A C atom (in C8H10O2Ru; bonded to 3 C and Ru; one of 2 alike) of the adsorbed product of the step Ru(dmbd)(CO)3 → Ru(dmbd)(CO)2* + CO (dmbd = 2,3-dimethylbutadiene) on (-111)-oriented monoclinic HfO2 after surface hydroxylation (2.3 × 10¹⁴ terminal and 2.3 × 10¹⁴ bridging OH groups/cm²) (0.76 nm⁻² coverage) was studied in r2SCAN ΔSCF on r2SCAN+rVV10 geometries (remark: not checked against measurements; the product may have lower forms), where its core-level C 1s binding-energy shift (relative to C bonded to 3 C and Ru in gaseous Ru(dmbd)(CO)3) equals -1.10 eV, its initial-state part of the C 1s shift (relative to C bonded to 3 C and Ru in gaseous Ru(dmbd)(CO)3) equals -0.15 eV and its final-state (screening) part of the C 1s shift (relative to C bonded to 3 C and Ru in gaseous Ru(dmbd)(CO)3) equals -0.95 eV.
A C atom (in C12H34HfN4; bonded to 3 H and N; C-N 1.45 Å) of reacted Hf(NEtMe)4 (turned into C12H34HfN4 (with H2 from the slab, on O)) on low-cristobalite SiO2 (101) facet terminated by single silanols at 4.9/nm² (0.61 nm⁻² coverage) was studied in r2SCAN ΔSCF on r2SCAN+rVV10 geometries (remark: not checked against measurements; other products may be lower), where its core-level C 1s binding-energy shift (relative to C bonded to 3 H and N in gaseous Hf(NEtMe)4, a mean over 4 such atoms) equals 1.32 eV, its initial-state part of the C 1s shift (relative to C bonded to 3 H and N in gaseous Hf(NEtMe)4, a mean over 4 such atoms) equals 1.81 eV and its final-state (screening) part of the C 1s shift (relative to C bonded to 3 H and N in gaseous Hf(NEtMe)4, a mean over 4 such atoms) equals -0.49 eV.
Within PBEsol ΔSCF on r2SCAN+rVV10 geometries, a C atom (in a molecule with no bond to the surface; bonded to 3 H and Si; one of 3 alike) of intact adsorbed SiMe3(NEt2) on amorphous Al2O3 with 7.2 OH per nm² (coverage 0.90 per nm²) (remark: not checked against measurements; one small patch, and a learned potential made the glass; the surface is metastable, as it has a lower form) is found to have a core-level C 1s binding-energy shift (relative to C bonded to 3 H and Si in gaseous SiMe3(NEt2)) of -0.45 eV.